DFT results

compound & system & method & remark & result \\
\hline
m-ZrO$_2$ & complex of a substitutional Nb impurity at the Zr site and a substitutional Sc impurity at the Zr site, charge -1, spin 1/2, about C1 symmetry, nucleus: Zr with 7 O at 2.04 to 2.29 Å, 3.41 Å from the atom with the most spin & r2SCAN on HSE06 geometries & hardly checked against measurements for such a metal; the isotropic part is numerically unsure by about 3 MHz; the isotropic part lacks core polarization; in a test radical the isotropic part was over 25% off the all-electron value & ⁹¹Zr Fermi contact term A$_{iso}$ -12.9 MHz \\
baddeleyite-type HfO$_2$ & complex of a substitutional Sr impurity at the Hf site and a substitutional Ta impurity at the Hf site, charge -1, atom: Ta with 7 O at 1.90 to 2.25 Å, part of the defect & HSE06 ΔSCF on r2SCAN geometries & such values missed their lab check, which had only other elements; the frozen core may make Ta's shifts 10 to 20% too large & ΔE$_B$(Ta 4f) relative to Ta_Hf (q = +1) -0.65 eV \\